ZnCdSe2 (11-20) [R3m], 8.3-Å-thick slab | LDA | ionization energy: 5.9 eV
face-centered cubic gold (111), 7.0-Å-thick slab | LDA | E_surf: 1.2 J/m² [lab value: Au (Fm-3m): mean surface energy = 1.35 J/m²]
NaLaHfZrO6 [Cm] | LDA (remark: doubtful: it includes the strain energy of another functional's geometry) | mixing energy relative to NaLaZr2O6 and NaLaHf2O6 in the Imm2 structure: 0.250 meV/atom
CrOCl (chromium(III) oxide chloride) [Pmmn], two-dimensional structure, 2-layer | rVV10 | CBM depth below vacuum: 5.1 eV